Calculated properties

* a-SiO2 with an OH site density of 4.1 sites/nm², reaction C5H13O3Si* + H* → C5H14O3Si at a full inhibitor layer of trimethoxy(propyl)silane (bound by Si(nPr)(OMe)3 + H* → SiC5H13O2* + CH4O; 2.8 per nm²), 1.45 nm² cell: transition-state theory on ωB97M-V//r2SCAN+rVV10 (remark: r2SCAN+rVV10 missed its lab check on layers' densities and losses; a higher saddle may lie on the way; one patch of a glass that a learned potential made; the loss may only thin the layer; the slab has a lower form; with estimated vibrations) base-10 logarithm of the per-site net rate in s⁻¹ at 150 °C, assuming no competing reactions -31.2, base-10 logarithm of the per-site net rate in s⁻¹ at 250 °C, assuming no competing reactions -22.9, base-10 logarithm of the per-site net rate in s⁻¹ at 350 °C, assuming no competing reactions -17.2, base-10 logarithm of the per-site net rate in s⁻¹ at 450 °C, assuming no competing reactions -13.1
* a-Si3N4 with an areal density of 4.3 per nm² for NH2 and 4.3 per nm² for NH, reaction N-H* + MoO2Cl2 → N-MoO2Cl* + HCl at a full inhibitor layer of benzenethiol (bound by PhSH + NH2* → C6H5S* + NH3; 3.4 per nm²), 1.16 nm² cell, gas at 10 Pa: transition-state theory on ωB97M-V//r2SCAN+rVV10 (remark: not checked against measurements; its edge-sharing tetrahedra may be unusually reactive; one patch of a glass that a learned potential made; the slab has a lower form; with estimated vibrations) base-10 logarithm of the per-site net rate in s⁻¹ at 250 °C, assuming no competing reactions -8.8, base-10 logarithm of the per-site net rate in s⁻¹ at 400 °C, assuming no competing reactions -6.9, base-10 logarithm of the per-site net rate in s⁻¹ at 550 °C, assuming no competing reactions -5.7